{"formula": "TaNbIr6", "sg": "P-6m2", "case": "+3% biaxial strain in the (0001) plane", "xc": "DFT-r2SCAN", "N(E) within ~0.2 eV of E_F [states/eV per atom]": 0.384, "strain energy E_s [meV per atom]": 53.80, "average in-plane stress (tensile positive) [GPa]": 17.91}
{"formula": "Li6TaBiO8", "sg": "Fmm2", "case": "-1% uniaxial strain along [010]", "xc": "GW (G0W0 from PBEsol)", "calculated bandgap [eV]": 4.31}